Computed values

Within SOGGA, cesium cobalt sulfide (CsCoS<sub>2</sub>) (Immm) (-0.75% isotropic strain within the (100) plane) is found to have a DOS within ~0.2 eV of E<sub>F</sub> of 0.842 states/eV per atom, a spin polarisation near the Fermi level of -30.23 % and a maximum local spin moment of 0.684 Bohr magnetons.
rhombohedral bismuth (R-3m) (-2% isotropic strain within the (10-10) plane) was studied in TASK, where its DOS within ~0.2 eV of E<sub>F</sub> equals 0.039 states/eV per atom.
Within WC, Pt3Cu4 (R3m) is found to have a DOS within ~0.2 eV of E<sub>F</sub> of 0.509 states/eV per atom.
Within r2SCAN+D3(BJ)-ATM+SOC, hexagonal ditungsten trinitride (pressure: 3 GPa) is found to have a DOS within ~0.2 eV of E<sub>F</sub> of 0.362 states/eV per atom.
6R-tantalum disulfide (under uniaxial strain of -2.4% in the [1-100] direction) was studied in OFR2, where its DOS within ~0.2 eV of E<sub>F</sub> equals 0.572 states/eV per atom.
Within PBEsol, cobalt nickel hafnium silicide (CoNiHf<sub>3</sub>Si<sub>4</sub>) (Cm) is found to have a DOS within ~0.2 eV of E<sub>F</sub> of 0.514 states/eV per atom.
Ni<sub>3</sub>In intermetallic (P6<sub>3</sub>/mmc) (pressure: 4 GPa) was studied in LDA, where its DOS within ~0.2 eV of E<sub>F</sub> equals 1.266 states/eV per atom, its spin polarisation near the Fermi level equals -20.92 % and its maximum local spin moment equals 0.115 Bohr magnetons.
Within PBEsol, MnPtCu2 (P4/mmm) (at 7.5 GPa) is found to have a DOS within ~0.2 eV of E<sub>F</sub> of 0.371 states/eV per atom, a ⟨v<sub>F</sub>⟩ of 4.815 10⁵ m/s, a spin polarisation near the Fermi level of -24.70 %, a maximum local spin moment of 3.741 Bohr magnetons and a M<sub>orb</sub> for the most magnetic atomic species of 0.011 Bohr magnetons.
barium iron tantalate (P4/mmm) (+0.8% isotropic strain within the (001) plane) was studied in LDA (remark: not the ground state), where its DOS within ~0.2 eV of E<sub>F</sub> equals 0.259 states/eV per atom, its spin polarisation near the Fermi level equals -48.44 % and its maximum local spin moment equals 3.295 Bohr magnetons.
Within r2SCAN, RuCo<sub>2</sub>PdNi<sub>4</sub> intermetallic (Pmmm) is found to have a DOS within ~0.2 eV of E<sub>F</sub> of 0.713 states/eV per atom, a spin polarisation near the Fermi level of -44.78 % and a maximum local spin moment of 2.027 Bohr magnetons.
Within LDA, FeNi<sub>5</sub> intermetallic (P4/mmm) (+3% isotropic strain within the (001) plane) is found to have a DOS within ~0.2 eV of E<sub>F</sub> of 1.403 states/eV per atom, a spin polarisation near the Fermi level of -69.89 % and a maximum local spin moment of 2.513 Bohr magnetons.
Within OFR2, strontium indium silicide (Sr<sub>2</sub>In<sub>6</sub>Si) (P-3m1) is found to have a DOS within ~0.2 eV of E<sub>F</sub> of 0.451 states/eV per atom.
zirconium titanium vanadium nitride (ZrTiVN<sub>3</sub>) (P3m1) was studied in LDA, where its DOS within ~0.2 eV of E<sub>F</sub> equals 0.532 states/eV per atom.
magnesium vanadium nitride (MgVN<sub>2</sub>) (P6<sub>3</sub>/mmc) was studied in OFR2, where its DOS within ~0.2 eV of E<sub>F</sub> equals 0.238 states/eV per atom, its spin polarisation near the Fermi level equals -61.60 % and its maximum local spin moment equals 0.789 Bohr magnetons.
NiBiNO (P4/nmm) (pressure: 12 GPa) was studied in rSCAN, where its DOS within ~0.2 eV of E<sub>F</sub> equals 0.215 states/eV per atom.
Within r2SCAN, WPtNi<sub>2</sub>Al<sub>4</sub> intermetallic (R3m) (under uniaxial strain of +1.5% in the [11-20] direction) is found to have a DOS within ~0.2 eV of E<sub>F</sub> of 0.524 states/eV per atom, an E<sub>strain</sub> of 1.507 meV atom⁻¹ and a σ (uniaxial, tension positive) of 2.445 GPa.
An atomically thin sheet of Re<sub>2</sub>S<sub>2</sub>SeTe (using the W<sub>2</sub>S<sub>2</sub>SeTe cell parameters) was studied in r2SCAN+rVV10, where its DOS within ~0.2 eV of E<sub>F</sub> equals 0.358 states/eV per atom.
Within LDA, B2 rhodium aluminide (Pm-3m) is found to have a DOS within ~0.2 eV of E<sub>F</sub> of 0.308 states/eV per atom and a ⟨v<sub>F</sub>⟩ of 5.265 10⁵ m/s.
YRu2Cd3 (P6/mmm) was studied in PBEsol+SOC, where its DOS within ~0.2 eV of E<sub>F</sub> equals 1.067 states/eV per atom.
PdCu<sub>2</sub>Li<sub>2</sub> intermetallic (R-3m) (using the PdCu<sub>2</sub>Zn<sub>2</sub> cell parameters) was studied in LDA, where its DOS within ~0.2 eV of E<sub>F</sub> equals 0.260 states/eV per atom.
niobium tin telluride (NbSn<sub>2</sub>Te<sub>6</sub>) (C2/m) was studied in r2SCAN+D3(BJ), where its DOS within ~0.2 eV of E<sub>F</sub> equals 0.452 states/eV per atom.
Within HSE06, RuRhNiAg intermetallic (Cmm2) is found to have a DOS within ~0.2 eV of E<sub>F</sub> of 0.737 states/eV per atom and a ⟨v<sub>F</sub>⟩ of 4.981 10⁵ m/s.
Sr<sub>2</sub>Ga<sub>2</sub>Bi intermetallic (Cmmm) (+3% isotropic strain within the (001) plane) was studied in r2SCAN, where its DOS within ~0.2 eV of E<sub>F</sub> equals 0.541 states/eV per atom, its E<sub>strain</sub> equals 12.12 meV atom⁻¹ and its average in-plane stress (tensile positive) equals 1.871 GPa.
RuCu<sub>2</sub>Al<sub>3</sub> intermetallic (P-3m1) was studied in r2SCAN+rVV10, where its DOS within ~0.2 eV of E<sub>F</sub> equals 0.291 states/eV per atom.